Simulation summary

* MnGaGe (P4/nmm), substitutional Ta impurity at the Ge site, 1/8 substitution: r2SCAN meta-GGA electronic DOS in a window of about ±0.4 eV centered on the Fermi energy 0.463 states/eV per atom, spin polarization around the Fermi energy -21.89 %, total spin magnetic moment of the cell 23.94 Bohr magnetons, highest spin moment of any atom 3.520 Bohr magnetons
* Sc<sub>5</sub>Co<sub>2</sub>Te (Fmmm): HSE06 hybrid DFT electronic DOS in a window of about ±0.4 eV centered on the Fermi energy 0.595 states/eV per atom
* Ta<sub>6</sub>CrRu (I4/mmm), substitutional Fe impurity at the Ru site, 1/4 substitution: r2SCAN meta-GGA substitutional energy 1.5 eV
* Sr<sub>4</sub>P<sub>2</sub>ClBr (P2/m): r2SCAN meta-GGA mean atomic volume 31 Å^3/atom
* Fe<sub>2</sub>CoGe (P4/mmm), neutral Fe vacancy defect, 32 atoms per supercell, pure elements as reference: GGA-PBEsol E<sub>f</sub> 1.2 eV
* MoMnGaN (P-3m1): DFT-LDA electronic DOS in a window of about ±0.4 eV centered on the Fermi energy 0.645 states/eV per atom, spin polarization around the Fermi energy -29.27 %, highest spin moment of any atom 1.797 Bohr magnetons
* AgCu2 (Fd-3m), Au substituting for Ag, 1 in 8: r2SCAN meta-GGA substitutional energy -0.2 eV
* Ti<sub>2</sub>CuAl (P3m1), substitutional Si impurity at the Al site (next to 6 Al, 3 Cu and 3 Ti), 1/8 substitution: PET-OMat-S (machine-learned potential) substitutional energy 0.0 eV
* VWMoMn (F-43m), neutral Mo vacancy, 32-atom cell: r2SCAN meta-GGA (remark: doubtful: the moment doesn't fit the electron count, so bands are partly filled on this k-mesh) total spin magnetic moment of the cell 1.057 Bohr magnetons, highest spin moment of any atom 1.935 Bohr magnetons
* MnIr<sub>5</sub>, film with its surfaces parallel to the (010) planes, approx. thickness 11 Å, Pt instead of the outermost Ir: DFT-LDA electron work function 5.6 eV
* TaIrZn2 (F-43m): r2SCAN meta-GGA unit cell dimension a 6.182 Å
* ZrCo<sub>4</sub>Au (F-43m), neutral Zr vacancy defect, simulation box of 24 atoms: HSE06 hybrid DFT electronic DOS in a window of about ±0.4 eV centered on the Fermi energy 0.439 states/eV per atom, spin polarization around the Fermi energy -23.23 %, total spin magnetic moment of the cell 29.59 Bohr magnetons, highest spin moment of any atom 2.084 Bohr magnetons